HSE gives MgCr2O2(PO4)2 [P-1] a calculated band gap of 1.22 eV.

HSE gives K3TlI4 [I4/mmm] a calculated band gap of 3.60 eV.